Calculated properties

Compound	System	Method	Remark	Polymorph energy of the bulk from which the slab was cut, measured from the monoclinic (P21/c) bulk [meV per cation]
free-standing (011) slab of polar orthorhombic (Pca21) ZrO2 with 8 cation layers	polar direction [001], 1×2 periodicity, adsorbed F⁻ (positive face) and F substituting for lattice O (negative face), each at 3 per 76 Å² cell	one-shot HSE06 on r2SCAN+rVV10 orbitals and geometries	not checked against measurements	62.4
vacuum-separated HfO2 (110) slab containing 4 cation planes and constructed from the tetragonal structure (space group P42/nmc)	indices based on a 3.6 × 3.6 × 5.2 Å unit cell, F substituted for 2 O per 26 Å² on each face, 2 F per O removed	r2SCAN on r2SCAN+rVV10 geometries	not checked against measurements	147.5
a free-standing (011) film of 8 cation layers cut from polar orthorhombic (Pca21) Hf0.5Zr0.5O2	polar axis c, Hf and Zr in alternate planes, with 5 H2O taken up on each face per 37 Å² cell	PBEsol on r2SCAN+rVV10 geometries	not checked against measurements	55.2